formula	symmetry	case	method	remark	result
La6AuGa	C2/m	Ge substituting for Ga, 1 in 4	DFT (r2SCAN)	-	ΔE_sub -0.5 eV
MgSnSi2O6	-	neutral antisite magnesium on the silicon sublattice in a sheet, supercell size: 30 atoms, reference: pure elements	DFT-PBEsol	doubtful: two programs disagree under PBEsol	E_form 5.1 eV
CaGeO3 perovskite	Pnma	Sr substituting for Ca, 1 in 8	hybrid DFT (HSE06)	-	ΔE_sub 0.5 eV
MgAu8Al2	#2	neutral magnesium self-interstitial, supercell size: 33 atoms, reference: pure elements	r2SCAN-L	doubtful: it includes the strain energy of another functional's geometry	E_form 0.0 eV
Mg2PdAu4Zn	#123	mercury on the gold site, substitution level 1/16	TM	-	D(E) averaged from about 0.4 eV below to about 0.4 eV above EF 0.304 states/eV per atom
Ta4WTe10	Cm	neutral Te vacancy (site 10 of 10), 45-atom cell	r2SCAN+rVV10	-	D(E) averaged from about 0.4 eV below to about 0.4 eV above EF 0.669 states/eV per atom
beta-dialuminium titanium pentaoxide	-	scandium on the titanium site, substitution level 1/6	DFT (r2SCAN)	-	lattice constant a 3.616 angstrom; lattice parameter b 9.379 angstrom; c 9.658 angstrom; average nearest-neighbor distance at the 6-coordinate dopant site 2.067 angstrom; relative change in volume per atom 0.871 %
Pd9Ni2Te	#123	platinum on the palladium site (site 2 of 4), substitution level 1/18	DFT-PBEsol	-	D(E) averaged from about 0.4 eV below to about 0.4 eV above EF 1.329 states/eV per atom; degree of spin polarisation around EF -26.88 %; total spin moment ms of the cell 4.763 μB; largest atomic spin magnetic moment 0.682 μB